HgZnSeTe [P3m1]
functional: Stillinger-Weber (force field)
elastic stiffness c44: 20.05 GPa
Poisson's ratio (Voigt–Reuss–Hill average): 0.346
polycrystalline longitudinal sound velocity: 3.380 km/s
transverse acoustic velocity v$_{T}$ in polycrystalline form: 1.642 km/s
Debye temperature from elastic constants: 181.5 K

InGa$_{2}$SbBi$_{2}$ [P3m1], biaxially strained by +1.5% in the (0001) plane, cell otherwise fixed
functional: PBEsol
DOS within ~0.2 eV of E$_{F}$: 0.082 states/eV per atom
energy difference ΔE with respect to the unstrained lattice: 4.415 meV per atom
avg. in-plane stress (+ = tension): 1.425 GPa

ScB$_{3}$N$_{4}$ [Imm2]
functional: r2SCAN
remark: doubtful: it includes the strain energy of another functional's geometry
E$_{f}$: -0.57 eV atom⁻¹

BaSrFeBiO$_{6}$ [F$\bar{4}$3m]
functional: HSE06
remark: not the ground state
calculated band-gap energy: 0.00 eV

Zn$_{2}$HfGeO$_{6}$ [R3]
functional: HSE06@PBE
calculated min. direct gap: 4.643 eV

In$_{3}$GaPAs$_{3}$ [Pmm2], -3% isotropic strain within the (001) plane
functional: r2SCAN
calculated band-gap energy: 0.50 eV

MnNiP [P$\bar{6}$2m], -1.5% isotropic strain within the (0001) plane
functional: LDA
relative change in the (0001) interplanar spacing: 1.636 %

Ge3N4 [P31c]
functional: r2SCAN
calculated band-gap energy: 2.78 eV